According to r2SCAN meta-GGA, an In atom (bonded to 5 O and 1 H; to 5 O without the defect; 2.08 Å from the defect) at interstitial H (charge -1; as H on metal; nearest metals Zn at 1.8 Å, Ga at 1.8 Å, In at 2.1 Å, In at 2.7 Å and Zn at 3.1 Å) in InGaZnO₄ with an amorphous structure (remark: such values missed their lab check, which had only other elements; a learned potential made the glass; usually not the lowest form at this charge) has a C_Q (e²qQ/h) of ¹¹⁵In of 271 MHz and a quadrupole asymmetry parameter η of 0.42.